Computed values

We ran ωB97X-D3(BJ) on the reactant adduct in the vapor-phase protolysis step GeCl₄ + N₂H₄ → GeCl₃NHNH₂ + HCl (spin singlet) and found that its Ge-Cl distance (bond that the reaction breaks) is 2.17 Å, its Ge-Cl Mayer bond order (bond that the reaction breaks) is 0.97, its H-N distance (bond that the reaction breaks) is 1.02 Å, its H-N Mayer bond order (bond that the reaction breaks) is 0.98, its Ge-N distance (bond that the reaction forms) is 2.15 Å and its Ge-N Mayer bond order (bond that the reaction forms) is 0.55.
We ran PBE0-D3(BJ) on gaseous GeCl(NH2)3 and found that its Ge-Cl distance (centre to ligand) is 2.188 Å, its Ge-N distance (centre to ligand) is 1.810 Å, its intrinsic atomic orbital charge on the central Ge is 1.32 e and its Bader charge on the central Ge is 2.15 e.
When gaseous GeCl2(NEtMe) (name: dichloro(ethylmethylamido)germanium) is calculated with ωB97X-D3(BJ), the Ge-Cl distance (center to ligand) is 2.170 Å, the Ge-N distance is 1.828 Å, the Cl-Ge-Cl angle is 108 degrees, the smallest Cl-Ge-N angle is 105 degrees and the largest Cl-Ge-N angle is 106 degrees.
When gaseous GeCl2 is calculated with PBE0-D3(BJ), the Ge-Cl distance (centre to ligand) is 2.182 Å, the intrinsic atomic orbital charge on the central Ge is 0.61 e and the Bader charge on the central Ge is 1.14 e.
When gaseous GeCl2(NH2)2⁺ (doublet, cation of: diaminodichlorogermane) is calculated with ωB97X-D3(BJ), the Ge-Cl distance (center to ligand) is 2.070 Å, the Ge-N distance (center to ligand) is 1.845 Å, the Cl-Ge-Cl angle is 119 degrees, the Cl-Ge-N angle is 111 degrees and the N-Ge-N angle is 89 degrees.